Calculated properties

* C<sub>6</sub>H<sub>9</sub>N<sub>5</sub>Pd (#2), at 8 GPa: rVV10 (remark: doubtful) hole conductivity effective mass (directional harmonic mean) 2.014 m_0